Computed values

## Ga2InSb3 (11-20) surface in P3m1, No. 156, 8.8 Å film
PBEsol results
electron affinity χ: 4.00 eV

## BiSbTe3 in R3m, No. 160, two-dimensional (2D) nanosheet, 2 layers
PBE+D3(BJ) results
remark: doubtful
electron affinity χ: 4.38 eV